Computed values

| Crystal | Space group | System | Theory | Largest local magnetic moment (spin contribution) [μB] |
|---|---|---|---|---|
| HgMnSSe | Cm | - | DFT (LDA) | 3.938 |
| sodium chromite (NaCrO₂) | C2/m | - | HSEsol | 2.844 |
| Eu8CoAl3 | P63mc | - | PBE+U | 6.830 |
| LaBiFe₂O₆ | R3 | +2% (0001) biaxial strain | DFT (LDA) | 3.880 |